Computed values

## RhTe (10-10) (P6_3/mmc)/V3S (110) (I-42m) stack
r2SCAN+rVV10 results
work of separation: 1.79 J/m²
shortest distance across: 2.23 Å
contact potential: 1.17 eV

## TiNBr on MoSi2N4
r2SCAN+rVV10 with HSE06 band edges results
remark: unreliable, as it has next to no gap; this method failed a lab check: barrier for holes
hole barrier from the lower sheet into the upper: 0.807 eV

## Cmc21 K2Se3(100) on I-42d CdSnAs2(110)
r2SCAN+rVV10 with HSE06 band edges results
valence offset (film less substrate): -0.859 eV
conduction offset (film less substrate): 0.434 eV

## MoNiP [P-62m]
r2SCAN results
density: 8.47 g/cm³
energy above competing phases: -41 meV/atom
cohesive energy: 5.14 eV/atom
states at Fermi level: 0.79 per eV per atom
expt.: density = 8.26 g/cm³ (ordered Fe2P (C22) type, measured density)

## AlP (110) (F-43m)/PbO (100) (Pbcm) stack
r2SCAN+rVV10 results
work of separation: 0.290 J/m²
shortest distance across: 3.45 Å
interface dipole: 0.272 eV

## NaNbO3/Ba0.5Ca0.5Sn0.75Ti0.25O3 on SrTiO3(001)
a dielectric-dependent hybrid+SOC results
remark: this method failed a lab check: barrier for electrons
electron barrier from the first layer into the second: 1.40 eV

## ClLaNb2O7Rb2 [#123]
PBE0 results
net moment: 0.0 μB per atom

## AlN (10-10) (P6_3mc) grown on InGa3N4 (010) (Cm) [wurtzite (11-20)]
r2SCAN+rVV10 with HSE06 band edges results
valence offset (film less substrate): -0.743 eV
conduction offset (film less substrate): 2.71 eV

## Sr2PdO3 (001) (Immm)/Nb2Se9 (010) (P-1) stack
r2SCAN+rVV10 results
work of separation: 0.738 J/m²
shortest distance across: 1.87 Å
interface dipole: -2.83 eV

## Ag (100) (Fm-3m) on top of Sr2TiO4 (001) (I4/mmm)
r2SCAN+rVV10 with HSE06 band edges results
remark: this method failed a lab check: a barrier's change between two metals on one substrate
electron barrier: 1.10 eV
hole barrier: 2.43 eV

## Sr3BiN (110) (Pm-3m) grown on BaMgF4 (010) (Cmc2_1)
r2SCAN+rVV10 with HSE06 band edges results
valence offset (film less substrate): 7.33 eV
conduction offset (film less substrate): -1.41 eV

## PtSeS/WSeS vdW heterojunction
r2SCAN+rVV10 results
binding energy: 16.1 meV/Å²
spacing: 3.34 Å
interface dipole: 0.0686 eV

## NbSe2 (0001) (P6_3/mmc)/DyNiSb (110) (F-43m) stack
r2SCAN+rVV10 results
remark: this method failed a lab check: work of separation
work of separation: 1.55 J/m²

## GeTe (111) (Fm-3m)/Al2O3 (0001) (R-3c) stack
r2SCAN+rVV10 results
work of separation: 0.653 J/m²
shortest distance across: 2.02 Å
interface dipole: 0.369 eV

## P63/mmc NiAs(10-10) on Pnma YAlO3(100)
r2SCAN+rVV10 results
remark: this method failed a lab check: work of separation
work of separation: 0.691 J/m²

## P21/c TaON(111) on Immm Li2PdO2(001)
r2SCAN+rVV10 results
work of separation: 1.27 J/m²
shortest distance across: 1.89 Å
interface dipole: 2.21 eV

## Ga2O3 (100) (β-gallia type)/Pd (001) interface
r2SCAN+rVV10 results
remark: this method failed a lab check: a work of adhesion's change between two substrates
work of separation: 1.04 J/m²
work of adhesion (at most twice the metal's surface energy): 1.04 J/m²
contact angle: 120 degrees

## Co (10-10) (P6_3/mmc) on top of CuI (10-10) (P6_3mc)
r2SCAN+rVV10 with HSE06 band edges results
remark: this method failed a lab check: a barrier's change between two metals on one substrate
electron barrier: 2.07 eV
hole barrier: 0.519 eV

## Ba/Si (100) interface
r2SCAN with HSE06 band edges results
electron barrier: 0.0707 eV
hole barrier: 1.05 eV

## Hf5Te4 (110) (I4/m)/Mo (110) (Im-3m) stack
r2SCAN+rVV10 results
work of separation: 2.47 J/m²
shortest distance across: 2.77 Å
contact potential: -1.16 eV

## P-3m1 PtTe2(0001) on Pn-3m Ag2O(100)
r2SCAN+rVV10 results
shortest distance across: 2.77 Å
interface dipole: -0.133 eV

## Pt(Ti) alloy at 750 K
r2SCAN results
free energy of segregation to grain boundaries: 0.025 eV
segregation energy at the deepest site: -0.182 eV
volume added per dissolved atom: -0.824 Å³

## P4/mmm TaRu(111) on Fm-3m HoS(100)
r2SCAN+rVV10 results
work of separation: 2.72 J/m²
shortest distance across: 2.37 Å
contact potential: 2.09 eV

## TiIr3 (100) (Pm-3m)/CaSnO3 (010) (Pnma) stack
r2SCAN+rVV10 results
remark: this method failed a lab check: work of separation
work of separation: 3.60 J/m²

## α-ThSi2-type LaSi2 [I41/amd]
r2SCAN+rVV10 results
work of adhesion to Cu(111) by r2SCAN+rVV10: 2.13 J/m²
energy of the interface with Cu(111) by r2SCAN+rVV10: 0.66 J/m²
wetting ratio with Cu(111) by r2SCAN+rVV10: 0.571

## NbRh3 (100) (Pm-3m)/TmAu (100) (Pm-3m) stack
r2SCAN+rVV10 results
work of separation: 4.20 J/m²
shortest distance across: 2.42 Å
contact potential: 0.980 eV

## Co (0001) (P6_3/mmc) on top of BaMg2P2 (0001) (P-3m1), fit 2
r2SCAN+rVV10 with HSE06 band edges results
remark: this method failed a lab check: a barrier's change between two metals on one substrate
electron barrier: 0.0446 eV
hole barrier: 1.71 eV

## AlAsSeZn [#160]
r2SCAN results
shear modulus: 38 GPa
Young's modulus: 95 GPa

## R3c BiFeO3(11-20) on Pbca ZnAs(010)
r2SCAN+rVV10 results
work of separation: 1.36 J/m²
shortest distance across: 1.94 Å
interface dipole: 0.502 eV

## Cu (100) (Fm-3m) on top of Ag2BaGeS4 (001) (I-42m)
r2SCAN+rVV10 with HSE06 band edges results
remark: this method failed a lab check: a barrier's change between two metals on one substrate
electron barrier: 0.361 eV
hole barrier: 1.27 eV

## TaO2.14N0.24/GaN stack
dielectric-dependent PBE0 results
remark: a learned potential made the glass
calculated insulator gap: 4.78 eV

## Pd (100) (Fm-3m)/Bi2O2Se (112) (I4/mmm) stack, fit 2
r2SCAN+rVV10 results
shortest distance across: 2.42 Å
interface dipole: 1.05 eV